vitreous Zr2Al2O7, reaction Al-O + H2 → Al-H + H-O of one molecule with one Al-O bond, at one 1.81 Å bond picked for a low product, with the attacked Al bonded to 5 O, and the leaving O to 2 Al and 1 Zr at angles of 104° and 136° to the bond, before the molecule comes
functional: r2SCAN+rVV10
remark: a learned potential made the glass
Bader atomic charge Q of the attacked aluminum centre: 2.50 e
atoms-in-molecules (AIM) net charge of the leaving oxygen: -1.57 e

vitreous LaAlO3, reaction Al-O + HF → Al-F + H-O of one molecule with one Al-O bond, at one 1.78 Å bond picked for a low transition state, with the attacked Al bonded to 4 O, and the leaving O to 3 Al and 1 La at angles of 91°, 92° and 175° to the bond, in the product
functional: r2SCAN+rVV10
remark: a learned potential made the glass; other bonds change too; the molecule falls apart with no barrier; the attacked bond doesn't fully break
Bader atomic charge Q of the attacked aluminum centre: 2.50 e
atoms-in-molecules (AIM) net charge of the leaving oxygen: -1.51 e
partial charge (Bader) on the molecule's F: -0.87 e
AIM charge on the hydrogen atom being transferred: 0.65 e

vitreous MgAl2O4, reaction Al-O + HF → Al-F + H-O of one molecule with one Al-O bond, one Al–O site (1.84 Å) chosen for a low transition state, Al attacked and bonded to 5 O, O leaving and bonded to 2 Al and 1 Mg at 94° and 141° to the bond, measured in the product
functional: r2SCAN+rVV10
remark: a learned potential made the glass; other bonds change too; the attacked bond doesn't fully break
Bader atomic charge Q of the attacked aluminum centre: 2.52 e
atoms-in-molecules (AIM) net charge of the leaving oxygen: -1.49 e
partial charge (Bader) on the molecule's F: -0.88 e
AIM charge on the hydrogen atom being transferred: 0.62 e

amorphous HfAl2O5, reaction Al-O + H2 → Al-H + H-O of one molecule with one Al-O bond, at one 1.82 Å bond picked as typical, with the attacked Al bonded to 5 O, and the leaving O to 3 Al at angles of 98° and 132° to the bond, with the molecule beside it, before it reacts
functional: r2SCAN+rVV10
remark: a learned potential made the glass; other bonds change too
Bader atomic charge Q of the attacked aluminum centre: 2.50 e
atoms-in-molecules (AIM) net charge of the leaving oxygen: -1.65 e
partial charge (Bader) on the attacking H of the molecule: 0.08 e
AIM charge on the hydrogen atom being transferred: -0.14 e